We ran HSE06 on a complex of a nitrogen-for-oxygen substitution and a titanium-for-indium substitution (N_O–Ti_In) in bixbyite In2O3 (charge +1, spin 1/2, on the In site with 6 O at a mean 2.19 Å, about C1 symmetry, nucleus: In with 5 O at 2.18 to 2.21 Å and 1 N at 2.28 Å, 2.28 Å from the atom with the most spin) (remark: this charge is never the stable one) and found that its ¹¹⁵In nuclear quadrupole coupling constant is 168 MHz, its electric field gradient asymmetry parameter is 0.16, its atomic spin population (Voronoi partitioning) is -0.002 electrons, its site-projected net spin of s character (PAW sphere) is -0.005 electrons, its spin-up minus spin-down p occupation in the atom's PAW sphere is -0.003 electrons and its integrated d spin density inside the atomic PAW sphere is 0.002 electrons.